Simulation summary

According to r2SCAN, Cu3Pd3Cr (P6_3/m) (remark: not the ground state; without LO-TO splitting) has a top zone-centre optical mode of 236 cm⁻¹. According to MACE-MPA-0 (machine-learned potential), PdNb6Ta5 (Immm) (remark: without LO-TO splitting) has a top zone-centre optical mode of 189 cm⁻¹. At the PBEsol level, GaNiRuV (I-4m2) (remark: without LO-TO splitting) shows a top zone-centre optical mode of 262 cm⁻¹. According to PET-MAD-S 1.6 (machine-learned potential), HgPo (P3_121) (remark: without LO-TO splitting) has a top zone-centre optical mode of 150 cm⁻¹. At the SevenNet-l3i5+D3(BJ) (machine-learned potential) level, LuScO3 (P63/mmc) (remark: without LO-TO splitting) shows a top zone-centre optical mode of 634 cm⁻¹. According to PBEsol, Pb3TeO4I2 (Amm2) (remark: without LO-TO splitting) has a top zone-centre optical mode of 560 cm⁻¹. According to PBEsol, ZnCaSrP2 (Cmc2_1) (remark: without LO-TO splitting) has a top zone-centre optical mode of 295 cm⁻¹. According to PBEsol, Ag2Au2La (I4/mmm) (remark: without LO-TO splitting) has a top zone-centre optical mode of 154 cm⁻¹. At the SevenNet-0 (machine-learned potential) level, Co5Mn (P4/mmm) (remark: without LO-TO splitting) shows a top zone-centre optical mode of 316 cm⁻¹. At the PBEsol level, HfZrC (P3m1) (remark: without LO-TO splitting) shows a top zone-centre optical mode of 572 cm⁻¹. According to MACE-MPA-0 (machine-learned potential), Hf2TiNbN4 (I-4m2) (remark: without LO-TO splitting) has a top zone-centre optical mode of 529 cm⁻¹. According to PET-OMAD-S (machine-learned potential), Zn2IrMg2 (C2/c) (remark: without LO-TO splitting) has a top zone-centre optical mode of 345 cm⁻¹. At the PBEsol level, FeMnTa2 (P4/mmm) (remark: without LO-TO splitting) shows a top zone-centre optical mode of 269 cm⁻¹. At the Stillinger-Weber (force field) level, Zn3SeTe2 (Cc) (remark: without LO-TO splitting) shows a top zone-centre optical mode of 312 cm⁻¹. According to SevenNet-0 (machine-learned potential), Cu3Ni2Co2 (R-3m) (remark: without LO-TO splitting) has a top zone-centre optical mode of 261 cm⁻¹. According to PBEsol, Ta3As (I-4) (remark: without LO-TO splitting) has a top zone-centre optical mode of 280 cm⁻¹. According to EAM (force field), Al2NiPtTi2 (P-6m2) (remark: without LO-TO splitting) has a top zone-centre optical mode of 319 cm⁻¹. At the PBEsol level, BiCa2Sb (R3m) (remark: without LO-TO splitting) shows a top zone-centre optical mode of 209 cm⁻¹. According to PET-MAD-S 1.6 (machine-learned potential), Pt5Rh (Cmmm) (remark: without LO-TO splitting) has a top zone-centre optical mode of 190 cm⁻¹. According to r2SCAN, Cu4NiCo (Cm) (remark: without LO-TO splitting) has a top zone-centre optical mode of 275 cm⁻¹. According to EAM (force field), TiAu2Cu (P4/mmm) (remark: doubtful: it relaxed to a cell whose proportions differ from the given one's by over 8%; without LO-TO splitting) has a top zone-centre optical mode of 212 cm⁻¹. According to PBEsol, Rh2Pd13 (P-1) (remark: without LO-TO splitting) has a top zone-centre optical mode of 227 cm⁻¹. According to PET-OMat-S (machine-learned potential), MnTlAsI6 (P312) (remark: without LO-TO splitting) has a top zone-centre optical mode of 167 cm⁻¹. According to PBEsol, Cu2Au3Ge (P4/mmm) (remark: without LO-TO splitting) has a top zone-centre optical mode of 179 cm⁻¹. At the PBEsol level, IrFe5 (P4/mmm) (remark: without LO-TO splitting) shows a top zone-centre optical mode of 317 cm⁻¹. According to PBEsol, SbTeSe (C2/m) (remark: without LO-TO splitting) has a top zone-centre optical mode of 211 cm⁻¹. According to PET-MAD-S 1.6 (machine-learned potential), Nb2Ta2Ti2C3 (C2/m) (remark: doubtful: it relaxed to a cell whose proportions differ from the given one's by over 8%; without LO-TO splitting) has a top zone-centre optical mode of 656 cm⁻¹. According to PET-MAD-S 1.6 (machine-learned potential), Ag3Pt2 (R-3m) (remark: without LO-TO splitting) has a top zone-centre optical mode of 164 cm⁻¹. According to MACE-MPA-0+D3(BJ) (machine-learned potential), CdZn4Se4Te (Imm2) (remark: without LO-TO splitting) has a top zone-centre optical mode of 231 cm⁻¹. According to PBEsol, Ga2PtIrBa (P4/nmm) (remark: without LO-TO splitting) has a top zone-centre optical mode of 226 cm⁻¹. According to PBEsol, Cu6Au5Ni (Cmmm) (remark: without LO-TO splitting) has a top zone-centre optical mode of 217 cm⁻¹. At the MACE-MPA-0 (machine-learned potential) level, Ga2CoZr (Cmcm) (remark: without LO-TO splitting) shows a top zone-centre optical mode of 219 cm⁻¹.